DFT results

As2PdY2(10-13) (P63mc)
functional: DFT-r2SCAN
γ_surf: 1.18 J/m²

AlNbO4 (Pbcn), (101) surface
functional: DFT-r2SCAN
γ_surf: 1.23 J/m²